Simulation summary

Task: estimate the r2SCAN meta-GGA result for a neutral Nb vacancy in TiNbB4 [P6/mmm] (24-atom cell, from the pure elements).
Answer: defect formation energy 3.03 eV

Q: What does MACE-MPA-0 (machine-learned potential) give for the neutral point defect V_{In} (site 1 of 2) in In2Ga3AlP6 [P1] (relative to the pure elements, supercell of 24 atoms)?
A: The defect formation energy is 2.64 eV.

Q: What does MACE-MPA-0+D3(BJ) (machine-learned potential) give for the neutral point defect V_{Ta} in K3Ta2NbO9 [P-3m1] (relative to the pure elements, supercell of 30 atoms)?
A: The defect formation energy is 17.03 eV.

Task: estimate the r2SCAN+D3(BJ) result for the neutral point defect V_{As} (next to 4 Ga) in InGa3As4 [Amm2] (relative to the pure elements, supercell of 32 atoms) (remark: doubtful: it includes the strain energy of another functional's geometry).
Answer: defect formation energy 3.98 eV

Q: What does DFT (PBE) give for the neutral point defect V_{N} (next to 1 Ge and 3 Si) in GeSi2N4 [Imma] (relative to the pure elements, supercell of 28 atoms) (remark: doubtful: it includes the strain energy of another functional's geometry)?
A: The defect formation energy is 4.08 eV.

Task: estimate the r2SCAN meta-GGA result for the neutral point defect Si_{Co} (site 2 of 2) in Co3NiSi8 [I4/mmm] (relative to the pure elements, supercell of 24 atoms) (remark: doubtful: it includes the strain energy of another functional's geometry).
Answer: defect formation energy 2.95 eV

Task: estimate the PET-OMat-S (machine-learned potential) result for the neutral point defect V_{Br} in wurtzite lithium bromide (36-atom supercell, Li-rich conditions).
Answer: defect formation energy 0.46 eV

Q: What does MACE-MPA-0 (machine-learned potential) give for a neutral O interstitial in BaPtP [P213] (24-atom cell, from the pure elements)?
A: The defect formation energy is -2.93 eV.

Q: What does DFT (PBE) give for a neutral O vacancy (next to 1 Ga and 3 Sc) in GaScO3 [Cm] (30-atom cell, from the pure elements)?
A: The defect formation energy is 5.51 eV.

Task: estimate the SevenNet-0 (machine-learned potential) result for the neutral point defect V_{O} (site 1 of 4) in HfSn3O8 [Pmmm] (relative to the pure elements, supercell of 24 atoms).
Answer: defect formation energy 4.45 eV

Task: estimate the DFT (PBE) result for the neutral point defect V_{Al} (site 2 of 2) in GaAl2Sb3 [P3m1] (relative to the pure elements, supercell of 24 atoms) (remark: doubtful).
Answer: defect formation energy 2.19 eV

Q: What does MACE-MPA-0 (machine-learned potential) give for the neutral point defect Sn_{Si} in SnSiO4 [Cmmm] (in-plane biaxial strain of +1.5%, (010)-oriented ({110} in the tetragonal setting), supercell size 24 atoms, elemental reference states)?
A: The defect formation energy is 2.71 eV.

Task: estimate the PET-MAD-S 1.6 (machine-learned potential) result for the neutral point defect V_{S} in Ga2S2Te [I41md] (relative to the pure elements, supercell of 40 atoms).
Answer: defect formation energy 2.65 eV

Q: What does DFT (PBEsol) give for a neutral Li interstitial in YSc5N6 [P-3m1] (36-atom cell, from the pure elements)?
A: The defect formation energy is 2.12 eV.

Q: What does DFT (PBE) give for the neutral point defect V_{Cu} (site 2 of 2) in LiCu3 [Fmmm] (in-plane strain: -0.5% biaxial, plane: (110), cell size: 32 atoms, μ_Cu at the Cu-rich limit)?
A: The defect formation energy is 0.94 eV.

Task: estimate the DFT (PBEsol) result for the neutral point defect Li_{i} in YPaO4 [I41/amd] (relative to the pure elements, supercell of 24 atoms).
Answer: defect formation energy 1.13 eV

Q: What does SevenNet-l3i5+D3(BJ) (machine-learned potential) give for the neutral point defect V_{Sb} (site 1 of 2) in Al2AsSb [Cm] (relative to the pure elements, supercell of 32 atoms)?
A: The defect formation energy is 2.69 eV.

Task: estimate the DFT (PBEsol) result for a neutral Zr vacancy (site 2 of 2) in HfZr2Ti3N6 [P1] (36-atom cell, from the pure elements).
Answer: defect formation energy 3.03 eV

Q: What does DFT (PBEsol) give for the neutral point defect In_{Ga} (site 2 of 2) in InGa2Al3N6 [P3m1] (relative to the pure elements, supercell of 36 atoms)?
A: The defect formation energy is 1.54 eV.

Task: estimate the PW91 result for the neutral point defect V_{Se} in Cd4SSeTe2 [R3m] (relative to the pure elements, supercell of 32 atoms) (remark: doubtful: it includes the strain energy of another functional's geometry).
Answer: defect formation energy 2.62 eV

Q: What does DFT (PBE) give for a neutral Si vacancy in 3C-SiC [F-43m] (54-atom cell, Si-rich)?
A: The defect formation energy is 7.28 eV.

Q: What does rVV10 give for the neutral point defect V_{Mg} in magnesium oxide [Fm-3m] (54-atom supercell, O-rich conditions)?
A: The defect formation energy is 2.36 eV.

Task: estimate the DFT (PBEsol) result for the neutral point defect C_{i} in HfNb3C4 [R-3m] (relative to the pure elements, supercell of 32 atoms).
Answer: defect formation energy 4.53 eV

Q: What does r2SCAN+D3(BJ)-ATM give for the neutral point defect V_{N} (site 3 of 6) in InScN2 [Cm] (relative to the pure elements, supercell of 36 atoms) (remark: doubtful: it includes the strain energy of another functional's geometry)?
A: The defect formation energy is 2.78 eV.